{"compound": "unsupported 4-cation-layer slab model of the rutile (P42/mnm) TiO2 (110) surface", "system": "2×1 cell, with 1 × (O replaced by 2 F) on each face per 38 Å² cell", "method": "PBEsol on r2SCAN+rVV10 geometries", "remark": "not checked against measurements; these methods wrongly put other TiO2 phases below rutile", "energy relative to the bulk rutile (P42/mnm) phase and free HF and H2O at 0 K [meV per cation]": -10.5}